DFT (r2SCAN) gives KScSe₂ (11-20) (space group #166) (film thickness 9.9 Å) a specific surface energy of 0.6 J/m².